Calculated properties

crystal	symmetry	case	functional	calculated direct band gap [eV]
SrNa6F8	R-3	on the lattice of SrAg6F8	HSE06	7.353